Compound, Symmetry, Method, Conduction-band effective mass [m₀]
Cs2ZrMo3O12, C2/c, r2SCAN, 2.10
cubic HfBaF6, Fm-3m, r2SCAN, 0.67
orthorhombic Sn2MgTe3, Fddd, r2SCAN+rVV10, 0.24
monoclinic SnMn5Cl12, C2/m, r2SCAN+U+rVV10, 2.00
monoclinic GaLaSrS4, P21/m, r2SCAN+rVV10, 0.62
monoclinic Ti6Ba2O11N2, Cm, r2SCAN, 2.40
rhombohedral CrAgS2, R3m, r2SCAN, 0.71
trigonal CrMgRbCl6, P312, r2SCAN+U+rVV10, 14.00